First-principles data

According to r²SCAN, the V-W-Sn compound V2W6Sn in #71 has a density of 15.36 g cm⁻³, a mean NN distance of 2.672 Å, a unit-cell parameter a of 3.158 Å, a b lattice parameter of 9.488 Å, a unit cell dimension c of 9.551 Å and an average bond length from V to its 2 closest atoms of 2.719 Å.
According to HSE, K3RbCl8F4 in #139 has a density of 2.250 g cm⁻³, a mean NN distance of 2.312 Å, a unit-cell parameter a of 7.678 Å, a unit cell dimension c of 14.08 Å, an average bond length from Rb to its 4 closest atoms of 2.783 Å and an average bond length from K to its 4 closest atoms of 2.692 Å.
In experiments on Sr3Al2As4 (C2/c), the density is 4.259 g/cm³ (monoclinic, 200 K, from X-ray cell). According to HSE, Sr3Al2As4 in C2/c has a density of 4.220 g cm⁻³, a mean NN distance of 2.678 Å, a unit-cell parameter a of 13.55 Å, a b lattice parameter of 10.47 Å, a unit cell dimension c of 6.837 Å and a β angle of the conventional unit cell of 90.56 degrees.
In the lab, W (Pm-3n) shows a density of 19.1 g/cm³ (β (A15, Cr3Si type), pycnometric) and a = 5.04 Å (β (A15), unstable phase). According to r²SCAN, W (tungsten) in #223 has a density of 18.85 g cm⁻³, a mean NN distance of 2.605 Å, a unit-cell parameter a of 5.060 Å and an average bond length from W to its 12 closest atoms of 2.893 Å.
At the r²SCAN level, the Ba-Ca-Zn-Cd compound Ba4Ca4ZnCd3 in #8 shows a density of 3.671 g cm⁻³, a mean NN distance of 3.197 Å, a unit-cell parameter a of 8.870 Å, a b lattice parameter of 9.478 Å, a unit cell dimension c of 12.17 Å and a β angle of the conventional unit cell of 100.5 degrees.
At the GGA-PBEsol level, the Mg-Ag-Ga compound Mg6AgGa in #69 shows a density of 3.298 g cm⁻³, a mean NN distance of 2.934 Å and an average bond length from Ga to its 12 closest atoms of 2.982 Å.
According to r²SCAN, BaLaGeSn in #38 has a density of 5.881 g cm⁻³, a mean NN distance of 3.102 Å and an average bond length from Ba to its 7 closest atoms of 3.481 Å.
At the HSE level, Ba2Y2Te3SeH2 in #69 shows a density of 5.083 g cm⁻³, a mean NN distance of 2.768 Å, a unit-cell parameter a of 8.690 Å, a b lattice parameter of 11.57 Å, a unit cell dimension c of 11.91 Å and an average bond length from Se to its 2 closest atoms of 2.776 Å.
At the GGA-PBEsol level, the Hf-Ta-Zr-V compound Hf3Ta3Zr2V in #146 shows a density of 12.58 g cm⁻³, a mean NN distance of 2.758 Å, a unit-cell parameter a of 8.246 Å, a unit cell dimension c of 8.823 Å, an average bond length from Zr to its 11 closest atoms of 3.051 Å and an average bond length from V to its 11 closest atoms of 2.937 Å.
At the GGA-PBEsol level, Ag8Ga2Sb (silver gallium antimonide) in #12 shows a density of 9.864 g cm⁻³, a mean NN distance of 2.797 Å, a unit-cell parameter a of 14.71 Å, a b lattice parameter of 4.086 Å, a unit cell dimension c of 6.570 Å and a β angle of the conventional unit cell of 106.5 degrees.
According to r²SCAN, the Ru-Sn-Pb compound RuSnPb7 in #174 has a density of 10.96 g cm⁻³, a mean NN distance of 3.105 Å, a unit-cell parameter a of 9.061 Å, a unit cell dimension c of 3.559 Å, an average distance from Sn to the nearest atom of 3.368 Å and an average distance from Pb to the nearest atom of 3.105 Å.
At the GGA-PBEsol level, the Cr-Mo-Pt-Pd compound CrMoPt2Pd2 in #25 shows a density of 14.70 g cm⁻³, a mean NN distance of 2.663 Å, a unit-cell parameter a of 2.708 Å, a b lattice parameter of 3.852 Å, a unit cell dimension c of 16.26 Å and an average bond length from Cr to its 12 closest atoms of 2.694 Å.